Calculated properties

According to vdW-DF2, H2S adsorbed on Mo(110), with half a layer of O in threefold hollows (2×1) (coverage 0.89 per nm², intact) (remark: at best metastable, as a reacted form is lower in r2SCAN+rVV10) has a shortest S_ads–Mo_surf bond distance of 2.84 Å. According to r2SCAN+rVV10, EtSH adsorbed on a free monolayer of MoS2, with one top S in 16 missing (adsorbed without dissociation, 0.72/nm²) has a shortest S_ads–Mo_surf bond distance of 2.46 Å, a largest change in d(S–C) from the free to the adsorbed molecule of 0.068 Å and a largest change in d(S–H) from the free to the adsorbed molecule of 0.062 Å.